crystal; functional; result
S-doped Ir Σ27(115) grain boundary (interstitial site 1); PET-MAD (a learned potential); "grain boundary segregation energy per defect -2.11 eV; excess volume per unit grain boundary area 0.670 Å"
O/Ir(111) system at an applied strain of -3%; PET-MAD (a learned potential); "adsorption energy ΔE_O at θ = 1/4 ML -2.65 eV; O adsorption energy (θ = 1/4 → 1/2 ML) -2.21 eV; differential adsorption energy of oxygen on going from 1/2 to 1 monolayer -0.703 eV; frequency of the oxygen vibration normal to the surface at 1/4 ML coverage 536 cm^-1"
a Σ9(221) grain boundary in Cu with S for its tight atom; r²SCAN; "grain boundary segregation energy per defect -0.546 eV; grain boundary energy (GBE) 0.411 J/m^2; excess volume per unit grain boundary area 1.05 Å; specific GB resistivity γ 0.6958 fΩ m²"
a Σ27(115) grain boundary in Cu, second form; LDA (SIESTA, unrelaxed, basis: double-ζ polarised, transmission mesh ang: 130); specific GB resistivity γ 0.1065 fΩ m²
O-covered Ru(0001) prepared by dosing 8 L of O2 at 400 K; kinetic Monte Carlo on PET-MAD (a learned potential); θO 0.68 ML
the reaction of two HF with F3Si-OSiF3; CCSD(T) at the basis limit; "ΔE‡ 0.481 eV; energy of reaction -0.150 eV"
substitutional Se on Ge site 11 (4 Ti neighbors) in the amorphous Ti0.50(Si,Ge)0.50 contact layer on Si0.5Ge0.5 (wide sample 9); r2SCAN (VASP, relaxed); "impurity segregation energy from the bulk -2.98 eV; change in electron barrier height (ΔΦB,n) 0.000914 eV; volume change on adding the dopant 1.77 Å3"
Mo Σ3(111) grain boundary with a vacancy at the tight site; PET-MAD (a learned potential); "grain boundary segregation energy per defect -2.67 eV; grain boundary energy (GBE) 1.78 J/m^2; excess volume per unit grain boundary area 0.201 Å"